PBEsol predicts that Y substituting for In (Y_In) (11-fold site) in Pt2In3 (space group P-3m1) (1 in 18) (remark: doubtful) has a ΔE_sub of -1.41 eV.
PBEsol predicts that Mo substituting for Mg (Mo_Mg) in MgCu2SiS4 (space group Pmn21) (1 in 4) has a ΔE_sub of 4.34 eV.
r2SCAN predicts that Ge substituting for Ti (Ge_Ti) in corundum-type Ti2O3 (space group R-3c) (1 in 16) (remark: doubtful) has a ΔE_sub of 5.48 eV.
PET-OMat-S+D3(BJ) (machine-learned potential) gives Br substituting for Se (Br_Se) (3-fold site) in Sb6Se4Te5 (space group C2/m) (1 in 12) a ΔE_sub of -0.51 eV.
r2SCAN predicts that Cu substituting for Ag in Ti8Co3Ag (space group P4/mmm) (1 in 4) (remark: doubtful) has a ΔE_sub of 0.04 eV.
HSE06 predicts that Se substituting for As (Se_As) in Zn2Si2P3As (space group C2) (1 in 4) (remark: doubtful: it includes the strain energy of another functional's geometry) has a ΔE_sub of 0.82 eV.
r2SCAN+D3(BJ) gives S substituting for I (site 1 of 2) in H2I3 (space group Fdd2) (1 in 18) (remark: doubtful: it includes the strain energy of another functional's geometry) a ΔE_sub of 1.19 eV.
PBEsol predicts that Cd substituting for Ir (Cd_Ir) in tetragonal VIr (1 in 16) has a ΔE_sub of 1.69 eV.
BLYP gives Ru substituting for Ir (Ru_Ir) in BaIr2In9 (space group P6/mmm) (1 in 4) (remark: doubtful: it includes the strain energy of another functional's geometry) a ΔE_sub of 0.20 eV.
HSE06 predicts that Zr substituting for Mg (Zr_Mg) in chalcopyrite MgSiP2 (1 in 10) (remark: doubtful: it includes the strain energy of another functional's geometry) has a ΔE_sub of 1.37 eV.
r2SCAN gives P substituting for N in TaN (space group I41md) (1 in 18) a ΔE_sub of 2.97 eV.
r2SCAN predicts that Pd substituting for Au in MgYAuCu (space group F-43m) (1 in 8) has a ΔE_sub of 0.08 eV.
r2SCAN+rVV10 predicts that Li substituting for Pb (Li_Pb) in scrutinyite (PbO2) (1 in 8) has a ΔE_sub of 3.98 eV.
r2SCAN predicts that Fe substituting for Pt (next to 11 Cu and 1 Pt) in Pt3Cu8 (space group C2/m) (1 in 9) has a ΔE_sub of 0.97 eV.
HSE06 predicts that Mo substituting for W (Mo_W) in WTi2SiC4 (space group P3m1) (1 in 4) has a ΔE_sub of -0.07 eV.
PBEsol gives Ag substituting for Ni (Ag_Ni) in NiAl2O4 (space group I41/amd) (1 in 4) a ΔE_sub of 1.42 eV.